We ran r2SCAN+rVV10 on the point defect Cd_Sb in stibnite Sb2S3 (Wyckoff position 4c, coordinated by 6 S at an average distance of 2.84 Å) and found that its QTAIM charge of the Cd atom with the defect in the +1 charge state is 0.98 e and its QTAIM charge of the Cd atom with the defect in the -1 charge state is 0.96 e.
We ran DFT-r2SCAN on the point defect Cd_Ge in hexagonal GeO2 and found that its QTAIM charge of the Cd atom with the defect in the +4 charge state is 1.42 e, its QTAIM charge of the Cd atom with the defect in the +3 charge state is 1.34 e, its QTAIM charge of the Cd atom with the defect in the +2 charge state is 1.36 e, its QTAIM charge of the Cd atom with the defect in the 0 charge state is 1.35 e and its QTAIM charge of the Cd atom with the defect in the -2 charge state is 1.32 e.